Simulation summary

InGaZnO4 (amorphous, low density, 5.53 g/cm³), O atom (of a hydroxyl; neighbours Zn at 2.03 Å (which has 4 O), Zn at 2.05 Å (4 O), In at 2.47 Å (6 O); H at 0.968 Å; 0.97 Å from the defect) at interstitial H (charge +1; as a hydroxyl; nearest metals Zn at 2.5 Å, Zn at 2.5 Å, In at 2.8 Å, Zn at 3.4 Å and In at 3.5 Å) / r2SCAN ΔSCF (remark: a learned potential made the glass; without the cell's charged background, about 0.2 eV higher per unit of positive charge) / core-level O 1s binding-energy shift (relative to its element's mean in the defect-free film) 1.70 eV